DFT results

Formula, Space group, Method, DOS(E_F) [per eV per atom]
EuCdPb, No. 186, r2SCAN, 0.13